harmonic transition-state theory on rev-vdW-DF2 run on *CH3CH(CH3)O → *CH3CHCH3 + *O on C54-TiSi2(111) (Si-terminated) (remark: this method missed its lab check on barriers) finished: lg(k_fwd/s⁻¹) at 200 °C = 3.6, lg(k_fwd/s⁻¹) at 300 °C = 5.4, lg(k_fwd/s⁻¹) at 400 °C = 6.6, log10 of the reverse rate coefficient in s⁻¹ per surface site at 300 °C, for unit coverages of the reacting species = -0.8
harmonic transition-state theory on r2SCAN+rVV10//rev-vdW-DF2 run on the reaction Ti(cyclo[CCHCHCHCHCH])* → Ti* + cyclo[CCHCHCHCHCH]* on Al-terminated γ-TiAl(110) (remark: the same calculation in rev-vdW-DF2 missed its lab check on barriers; the energy of spin polarization is rev-vdW-DF2's; no saddle was found on the path; the slab's lower magnetic state isn't used) finished: lg(k_fwd/s⁻¹) at 200 °C = -6.9, lg(k_fwd/s⁻¹) at 300 °C = -3.1, lg(k_fwd/s⁻¹) at 400 °C = -0.4
harmonic transition-state theory on rev-vdW-DF2 run on the reaction Al(Me-amd)(CH3)2* → Al(CH3)2* + Me-amd* on Rh(111), Me-amd: N,N'-dimethylacetamidinate (remark: this method missed its lab check on barriers) finished: lg(k_fwd/s⁻¹) at 200 °C = 10.3, lg(k_fwd/s⁻¹) at 300 °C = 10.9, lg(k_fwd/s⁻¹) at 400 °C = 11.3, log10 of the reverse rate coefficient in s⁻¹ per surface site at 300 °C, for unit coverages of the reacting species = 9.4, log10 of the probability of reaction per surface impingement from the gas at 300 °C = 0.0
harmonic transition-state theory on RPBE//rev-vdW-DF2 run on dissociation step *Mo(CO)2 → *Mo(CO) + *CO on the (110) facet of Mo (remark: an earlier saddle may be higher; the saddle is mainly another motion than the bond's breaking) finished: lg(k_fwd/s⁻¹) at 200 °C = 8.8, lg(k_fwd/s⁻¹) at 300 °C = 9.6, lg(k_fwd/s⁻¹) at 400 °C = 10.1, log10 of the reverse rate coefficient in s⁻¹ per surface site at 300 °C, for unit coverages of the reacting species = 12.0
harmonic transition-state theory on RPBE//rev-vdW-DF2 run on the reaction CNH* → CN* + H* on Ir(111) finished: lg(k_fwd/s⁻¹) at 200 °C = -3.2, lg(k_fwd/s⁻¹) at 300 °C = -0.7, lg(k_fwd/s⁻¹) at 400 °C = 1.1, log10 of the reverse rate coefficient in s⁻¹ per surface site at 300 °C, for unit coverages of the reacting species = 4.7
harmonic transition-state theory on rev-vdW-DF2 run on the reaction Ru(tmm)(CO)3* → Ru(tmm)(CO)2* + CO* on Ru(0001) precovered with 5.0 O per nm², 1.59 nm² cell, tmm: trimethylenemethane (remark: this method missed its lab check on clean surfaces' barriers; may be too fast, as any rise to the separated fragments isn't counted) finished: lg(k_fwd/s⁻¹) at 200 °C = 11.7, lg(k_fwd/s⁻¹) at 300 °C = 11.9, lg(k_fwd/s⁻¹) at 400 °C = 12.1, log10 of the reactive sticking probability at 300 °C, assuming no blocking by the layer = 0.0
harmonic transition-state theory on RPBE//rev-vdW-DF2 run on surface reaction CH3CH(ads) + O(ads) → CH2CH(ads) + OH(ads) on Cu(111) finished: log10 of the site-normalized forward rate constant in s⁻¹ at unit coverages, 200 °C = 6.4, log10 of the site-normalized forward rate constant in s⁻¹ at unit coverages, 300 °C = 7.5, log10 of the site-normalized forward rate constant in s⁻¹ at unit coverages, 400 °C = 8.2, log10 of the reverse rate coefficient in s⁻¹ per surface site at 300 °C, for unit coverages of the reacting species = 4.7
harmonic transition-state theory on r2SCAN+rVV10//rev-vdW-DF2 run on SiHBr3(ads) → SiBr3(ads) + H(ads) on Si-terminated TaSi2(10-12) (remark: the same calculation in rev-vdW-DF2 missed its lab check on barriers; the saddle is mainly another motion than the bond's breaking) finished: lg(k_fwd/s⁻¹) at 200 °C = 11.9, lg(k_fwd/s⁻¹) at 300 °C = 12.0, lg(k_fwd/s⁻¹) at 400 °C = 12.0, log10 of the reverse rate coefficient in s⁻¹ per surface site at 300 °C, for unit coverages of the reacting species = 3.0, log10 of the probability of reaction per surface impingement from the gas at 300 °C = -0.9
harmonic transition-state theory on r2SCAN+rVV10//rev-vdW-DF2 run on decomposition of chemisorbed or physisorbed CH3C(CH2)NCCH to surface-bound CH3C(CH)NCCH and H on Co/Si-terminated CoSi(100) (remark: the same calculation in rev-vdW-DF2 missed its lab check on barriers; the slab's lower magnetic state isn't used) finished: lg(k_fwd/s⁻¹) at 200 °C = 7.8, lg(k_fwd/s⁻¹) at 300 °C = 8.8, lg(k_fwd/s⁻¹) at 400 °C = 9.4, log10 of the reverse rate coefficient in s⁻¹ per surface site at 300 °C, for unit coverages of the reacting species = 8.7
harmonic transition-state theory on r2SCAN+rVV10//rev-vdW-DF2 run on reaction Al(CH3CH(CH2)CH3)* → Al* + CH3CH(CH2)CH3* on Al-terminated θ-CuAl2(001) (remark: the same calculation in rev-vdW-DF2 missed its lab check on barriers; the saddle has no imaginary mode on a rigid slab) finished: lg(k_fwd/s⁻¹) at 200 °C = 7.4, lg(k_fwd/s⁻¹) at 300 °C = 8.2, lg(k_fwd/s⁻¹) at 400 °C = 8.8, log10 of the reverse rate coefficient in s⁻¹ per surface site at 300 °C, for unit coverages of the reacting species = 8.1
harmonic transition-state theory on RPBE//rev-vdW-DF2 run on reaction Mo(C6H6)2* → Mo(cyclo[CCHCHCHCHCH])(C6H6)* + H* on Si-terminated Mo3Si(110) (remark: the barrier may be too low, as DFT didn't follow the whole path) finished: lg(k_fwd/s⁻¹) at 200 °C = 2.5, lg(k_fwd/s⁻¹) at 300 °C = 4.2, lg(k_fwd/s⁻¹) at 400 °C = 5.4, log10 of the reverse rate coefficient in s⁻¹ per surface site at 300 °C, for unit coverages of the reacting species = -1.2, log10 of the probability of reaction per surface impingement from the gas at 300 °C = -12.4
harmonic transition-state theory on RPBE//rev-vdW-DF2 run on TaCl5* + NH3* formation from Ta(NH3)Cl5* on the (10-11) plane of ε-TaN with a terminating N layer (remark: the barrier may be far too high, as the path may not begin at the reactant's lowest pose; only an estimate, as no saddle converged) finished: lg(k_fwd/s⁻¹) at 200 °C = 5.3, lg(k_fwd/s⁻¹) at 300 °C = 6.6, lg(k_fwd/s⁻¹) at 400 °C = 7.5, log10 of the reverse rate coefficient in s⁻¹ per surface site at 300 °C, for unit coverages of the reacting species = -2.2
harmonic transition-state theory on rev-vdW-DF2 run on the reaction SiH3OCH(CH2N(CH3)2)(CH3)* → SiH2OCH(CH2N(CH3)2)(CH3)* + H* on Ni/Si-terminated NiSi(111) (remark: this method missed its lab check on barriers; the saddle has no imaginary mode on a rigid slab; it probably has a faster way to split; DFT didn't follow the whole path) finished: lg(k_fwd/s⁻¹) at 200 °C = 3.6, lg(k_fwd/s⁻¹) at 300 °C = 5.2, lg(k_fwd/s⁻¹) at 400 °C = 6.3, log10 of the reverse rate coefficient in s⁻¹ per surface site at 300 °C, for unit coverages of the reacting species = -3.3, log10 of the probability of reaction per surface impingement from the gas at 300 °C = -3.5
harmonic transition-state theory on optB88-vdW//rev-vdW-DF2 run on decomposition of chemisorbed or physisorbed NH3 to surface-bound NH2 and H on Co/Si-terminated CoSi2(110) (remark: the same calculation in rev-vdW-DF2 missed its lab check on barriers) finished: lg(k_fwd/s⁻¹) at 200 °C = 2.2, lg(k_fwd/s⁻¹) at 300 °C = 3.9, lg(k_fwd/s⁻¹) at 400 °C = 5.1, log10 of the reverse rate coefficient in s⁻¹ per surface site at 300 °C, for unit coverages of the reacting species = 1.8, log10 of the probability of reaction per surface impingement from the gas at 300 °C = -3.1
harmonic transition-state theory on r2SCAN+rVV10//rev-vdW-DF2 run on dissociation of surface-bound cyclo[CH(SiCl)CHCHCHCH] into cyclo[CH(Si)CHCHCHCH]* and Cl* on NbSi2(10-12) terminated by Si (remark: the same calculation in rev-vdW-DF2 missed its lab check on barriers; the barrier may be too low, as DFT didn't follow the whole path) finished: lg(k_fwd/s⁻¹) at 200 °C = 8.9, lg(k_fwd/s⁻¹) at 300 °C = 9.5, lg(k_fwd/s⁻¹) at 400 °C = 9.9, log10 of the reverse rate coefficient in s⁻¹ per surface site at 300 °C, for unit coverages of the reacting species = 3.5
harmonic transition-state theory on rev-vdW-DF2 run on Ir(PF3)(a) → Ir(a) + PF3(a) on the IrAl(110) surface terminated by both Al and Ir (remark: this method missed its lab check on barriers; no saddle, as the path falls straight to the products) finished: lg(k_fwd/s⁻¹) at 200 °C = 0.7, lg(k_fwd/s⁻¹) at 300 °C = 2.7, lg(k_fwd/s⁻¹) at 400 °C = 4.1, log10 of the reverse rate coefficient in s⁻¹ per surface site at 300 °C, for unit coverages of the reacting species = 3.2
harmonic transition-state theory on optB88-vdW//rev-vdW-DF2 run on dissociation of adsorbed CH3NHCH into adsorbed CH3NHC and H on Ni(111) (remark: the same calculation in rev-vdW-DF2 missed its lab check on barriers) finished: lg(k_fwd/s⁻¹) at 200 °C = 12.7, lg(k_fwd/s⁻¹) at 300 °C = 13.0, lg(k_fwd/s⁻¹) at 400 °C = 13.1, log10 of the reverse rate coefficient in s⁻¹ per surface site at 300 °C, for unit coverages of the reacting species = 5.3
harmonic transition-state theory on optB88-vdW//rev-vdW-DF2 run on bond cleavage in SiICH3* to yield CH3* and SiI* on the Si-terminated TiSi(210) slab (bulk cell with b < c < a) (remark: the same calculation in rev-vdW-DF2 missed its lab check on barriers) finished: lg(k_fwd/s⁻¹) at 200 °C = 0.8, lg(k_fwd/s⁻¹) at 300 °C = 3.0, lg(k_fwd/s⁻¹) at 400 °C = 4.5, log10 of the reverse rate coefficient in s⁻¹ per surface site at 300 °C, for unit coverages of the reacting species = 9.3
harmonic transition-state theory on RPBE//rev-vdW-DF2 run on the reaction Al(N(CH3)2)2(acac)* → Al(N(CH3)2)(acac)* + N(CH3)2* on Al/Ni-terminated NiAl(110), acac: acetylacetonate finished: lg(k_fwd/s⁻¹) at 200 °C = 10.9, lg(k_fwd/s⁻¹) at 300 °C = 11.3, lg(k_fwd/s⁻¹) at 400 °C = 11.5, log10 of the reverse rate coefficient in s⁻¹ per surface site at 300 °C, for unit coverages of the reacting species = 9.4, log10 of the probability of reaction per surface impingement from the gas at 300 °C = -9.3
harmonic transition-state theory on RPBE//rev-vdW-DF2 run on elementary step Ti(NH2)(HF)F2* → Ti(NH2)F2* + HF* on TiN(100) with mixed N/Ti termination (remark: freeing the products takes more than this barrier; a reactant or product has no intact minimum) finished: lg(k_fwd/s⁻¹) at 200 °C = 12.7, lg(k_fwd/s⁻¹) at 300 °C = 12.7, lg(k_fwd/s⁻¹) at 400 °C = 12.8
harmonic transition-state theory on optB88-vdW//rev-vdW-DF2 run on reaction of adsorbed Si3H8 with adsorbed Cl to form adsorbed SiH3SiH2SiH2 and adsorbed HCl on the Si-terminated (112) surface of WSi2 in the tetragonal structure (remark: the same calculation in rev-vdW-DF2 missed its lab check on barriers) finished: log10 of the site-normalized forward rate constant in s⁻¹ at unit coverages, 200 °C = -3.0, log10 of the site-normalized forward rate constant in s⁻¹ at unit coverages, 300 °C = -0.3, log10 of the site-normalized forward rate constant in s⁻¹ at unit coverages, 400 °C = 1.5, log10 of the reverse rate coefficient in s⁻¹ per surface site at 300 °C, for unit coverages of the reacting species = 5.0
harmonic transition-state theory on rev-vdW-DF2 run on reaction MoOCl4* + Si* → MoOCl3* + SiCl* on Si-terminated tetragonal MoSi2(112) precovered with 16.9 Si per nm², 1.24 nm² surface supercell (remark: this method missed its lab check on clean surfaces' barriers; the surface itself rearranges; the layer rearranges into a lower form than its reference; the layer has a lower arrangement that the search missed; the barrier may be too high, as the path starts above the reactants' lowest state; the barrier may be too low, as DFT didn't follow the whole path; DFT didn't follow the whole path; may be too fast, as any rise to the separated fragments isn't counted) finished: log10 of the site-normalized forward rate constant in s⁻¹ at unit coverages, 200 °C = 0.6, log10 of the site-normalized forward rate constant in s⁻¹ at unit coverages, 300 °C = 2.8, log10 of the site-normalized forward rate constant in s⁻¹ at unit coverages, 400 °C = 4.3
harmonic transition-state theory on RPBE//rev-vdW-DF2 run on fragmentation of adsorbed CH3NC(CH3)NCH into CH3NC(CH3)N and CH adspecies on Al-terminated RuAl(100) finished: lg(k_fwd/s⁻¹) at 200 °C = 4.4, lg(k_fwd/s⁻¹) at 300 °C = 6.0, lg(k_fwd/s⁻¹) at 400 °C = 7.2
harmonic transition-state theory on optB88-vdW//rev-vdW-DF2 run on reaction Ni(acac)2* → Ni(CH3C(O)CHC(CH2)O)(acac)* + H* on Si-terminated NiSi2(111), acac: acetylacetonate (remark: the same calculation in rev-vdW-DF2 missed its lab check on barriers; a lower path, on which other bonds change too, may exist; the barrier may be too low, as DFT didn't follow the whole path) finished: lg(k_fwd/s⁻¹) at 200 °C = -0.2, lg(k_fwd/s⁻¹) at 300 °C = 1.7, lg(k_fwd/s⁻¹) at 400 °C = 3.0, log10 of the reverse rate coefficient in s⁻¹ per surface site at 300 °C, for unit coverages of the reacting species = -7.0, log10 of the probability of reaction per surface impingement from the gas at 300 °C = -0.2
harmonic transition-state theory on optB88-vdW//rev-vdW-DF2 run on decomposition of chemisorbed or physisorbed AlH(CH3) to surface-bound Al(CH3) and H on Al/Sc-terminated Al3Sc(111) (remark: the same calculation in rev-vdW-DF2 missed its lab check on barriers; no saddle was found on the path) finished: lg(k_fwd/s⁻¹) at 200 °C = 9.2, lg(k_fwd/s⁻¹) at 300 °C = 10.0, lg(k_fwd/s⁻¹) at 400 °C = 10.6, log10 of the reverse rate coefficient in s⁻¹ per surface site at 300 °C, for unit coverages of the reacting species = 9.5
harmonic transition-state theory on r2SCAN+rVV10//rev-vdW-DF2 run on decomposition of chemisorbed or physisorbed NH2NH to surface-bound NHNH and H on Hf/N-terminated HfN(100) (remark: the same calculation in rev-vdW-DF2 missed its lab check on barriers; the program warned about an electronic state) finished: lg(k_fwd/s⁻¹) at 200 °C = 2.9, lg(k_fwd/s⁻¹) at 300 °C = 4.6, lg(k_fwd/s⁻¹) at 400 °C = 5.8, log10 of the reverse rate coefficient in s⁻¹ per surface site at 300 °C, for unit coverages of the reacting species = -1.1
harmonic transition-state theory on r2SCAN+rVV10//rev-vdW-DF2 run on reaction of adsorbed TaBr2 with adsorbed H to form adsorbed TaBr and adsorbed HBr on the Al-terminated (110) facet of Al3Ta (remark: the same calculation in rev-vdW-DF2 missed its lab check on barriers) finished: log10 of the site-normalized forward rate constant in s⁻¹ at unit coverages, 200 °C = -6.1, log10 of the site-normalized forward rate constant in s⁻¹ at unit coverages, 300 °C = -2.7, log10 of the site-normalized forward rate constant in s⁻¹ at unit coverages, 400 °C = -0.2, log10 of the reverse rate coefficient in s⁻¹ per surface site at 300 °C, for unit coverages of the reacting species = 12.4
harmonic transition-state theory on rev-vdW-DF2 run on fragmentation of adsorbed Ti(C2H4)F3 into TiF3 and C2H4 adspecies on Al-terminated Al3Ti(110) (remark: this method missed its lab check on barriers) finished: lg(k_fwd/s⁻¹) at 200 °C = 4.5, lg(k_fwd/s⁻¹) at 300 °C = 6.0, lg(k_fwd/s⁻¹) at 400 °C = 7.1, log10 of the reverse rate coefficient in s⁻¹ per surface site at 300 °C, for unit coverages of the reacting species = 11.8
harmonic transition-state theory on RPBE//rev-vdW-DF2 run on the reaction CH2C* + O* → CHC* + OH* on Co(0001) finished: log10 of the site-normalized forward rate constant in s⁻¹ at unit coverages, 200 °C = -1.3, log10 of the site-normalized forward rate constant in s⁻¹ at unit coverages, 300 °C = 1.2, log10 of the site-normalized forward rate constant in s⁻¹ at unit coverages, 400 °C = 3.0, log10 of the reverse rate coefficient in s⁻¹ per surface site at 300 °C, for unit coverages of the reacting species = 2.7
harmonic transition-state theory on RPBE//rev-vdW-DF2 run on splitting of surface-bound C2H2 into 2 surface-bound CH fragments on silicon-terminated Mo5Si3(110) finished: lg(k_fwd/s⁻¹) at 200 °C = -3.3, lg(k_fwd/s⁻¹) at 300 °C = -0.4, lg(k_fwd/s⁻¹) at 400 °C = 1.7, log10 of the reverse rate coefficient in s⁻¹ per surface site at 300 °C, for unit coverages of the reacting species = 0.0, log10 of the probability of reaction per surface impingement from the gas at 300 °C = -0.4
harmonic transition-state theory on RPBE//rev-vdW-DF2 run on surface step CHNH(ads) → CNH(ads) + H(ads) on CsCl-structured RuSi(110) with mixed Ru/Si termination finished: lg(k_fwd/s⁻¹) at 200 °C = 3.6, lg(k_fwd/s⁻¹) at 300 °C = 5.2, lg(k_fwd/s⁻¹) at 400 °C = 6.4, log10 of the reverse rate coefficient in s⁻¹ per surface site at 300 °C, for unit coverages of the reacting species = 2.1